## Ta4CuAgAl6 (C2/m)
SOGGA results
volume: 16 Å³/atom

## MgSnTe2 (R-3m), P = 2 GPa
HISS results
volume: 28 Å³/atom

## TiAs2S6 (R3), under biaxial strain of -1.5% in the (0001) plane
rVV10 results
volume: 24 Å³/atom

## ordered CdSe0.6Te0.4 (R3m)
r2SCAN+SOC results
volume: 31 Å³/atom